Simulation summary

Formula  Space group  Case  Functional  Remark  Binding energy of interstitial helium to the vacancy excluding ZPE (positive for attraction) [eV]  Eb(He–vacancy) for interstitial He (positive = bound, incl. r²SCAN ZPE) [eV]
copper dialuminide  I4/mcm  He at a vacancy trap on the Al sublattice, He coordinated by 9 Al and 4 Cu  RPBE on rescaled r2SCAN geometries  not checked against measurements  1.30  1.30
scandium trialuminide  Pm3̄m  He at a vacancy trap on the Al sublattice, He coordinated by 8 Al and 4 Sc  PBEsol on rescaled r2SCAN geometries  not checked against measurements  1.54  1.58
tantalum mononitride  P6̄m2  He at a vacancy trap on the N sublattice, He coordinated by 2 N and 4 Ta  r2SCAN+rVV10 on rescaled r2SCAN geometries  not checked against measurements  1.54  1.62